First-principles data

| crystal | space group | theory | result |
|---|---|---|---|
| lanthanum ytterbium selenide (LaYbSe₃) | Cmcm | r²SCAN+rVV10 | L* value 55; a* coordinate in CIELAB color space 0.00; yellowness (b*) -2; chroma (C*ab) 2 |
| TiP-type ZrAs | P63/mmc | r2SCAN | L* value 74; a* coordinate in CIELAB color space 4; yellowness (b*) 8; chroma (C*ab) 9 |
| ErCr₄Al₈ intermetallic | I4/mmm | r2SCAN | shear modulus 86.6 GPa; Young's modulus (Y) 201 GPa; Poisson's coefficient ν 0.16; density 4.69 g/cm^3; bulk modulus 98.3 GPa; universal anisotropy 0.07 |
| RbLiHg2Cl6 | R-3 | r²SCAN+rVV10 shifted to the HSE06 gap | photon energy hν at the 1 per micron onset of direct absorption 4.32 eV; theoretical absorption onset relative to the band gap 0.44 eV; photon energy hν at the 10 per micron onset of direct absorption 4.78 eV; direct-transition absorption coefficient α(589 nm) 0.00 per μm; ideal PCE at 0.5 μm absorber thickness (direct transitions only) 0.0 % |